Simulation summary

## Si3CGe2 (Cm, No. 8), neutral Si monovacancy (V_Si) (site 3 of 3), pure-element reservoirs, 36-atom supercell
r²SCAN+SOC results
defect formation enthalpy ΔH_f: 3.31 eV